Simulation summary

hexagonal Ni2GeAs [P-6m2]; r2SCAN; total magnetic moment per atom: 0.0 μB/atom